First-principles data

LAK on r2SCAN geometries gives a Zn atom (neighbours O at 1.92, 1.92 and 1.94 Å; nearest metal Zn at 2.86 Å; 2.52 Å from the defect) at an O vacancy (charge +2; the missing O was bonded to 1 In and 3 Zn; nearest metals Zn at 2.0 Å, Zn at 2.1 Å, Zn at 2.5 Å, In at 2.8 Å and In at 2.9 Å) in amorphous In-Zn oxide (In:Zn = 1:2) (remark: such values missed their lab check; a learned potential made the glass; includes a lasting rearrangement of the glass) a ⁶⁷Zn NQCC (C_Q) of 47.6 MHz and a ηQ of 0.34.

LAK on r2SCAN geometries gives an In atom (neighbours O at 2.04, 2.09, 2.12, 2.16 and 2.37 Å; nearest metal In at 2.98 Å; 2.83 Å from the defect) at an O vacancy holding one H (charge 0; as H on metal; the missing O was bonded to 3 In; nearest metals In at 1.9 Å, In at 2.3 Å, In at 2.8 Å, In at 3.1 Å and Ga at 3.1 Å) in In-Ga-Zn oxide (amorphous, 4:1:1 metal atomic ratio) (remark: a learned potential made the glass; the structure isn't a minimum in HSE06; this form is never the stable one in HSE06) an integrated s spin density within the atom's PAW sphere of 0.004 electrons, a spin-up minus spin-down p occupancy of the atom's PAW sphere of 0.003 electrons and a d contribution to the atomic spin moment inside the PAW sphere of 0.001 electrons.